Calculated properties

According to r2SCAN + spin-orbit coupling, LiAg5F6 (C2/m) has a valence-band spin splitting of 0.00 meV, a VB spin-splitting coefficient α of 0.00 eV Å, a CB spin splitting of 0.00 meV and a spin-splitting coefficient αCB of 0.00 eV Å.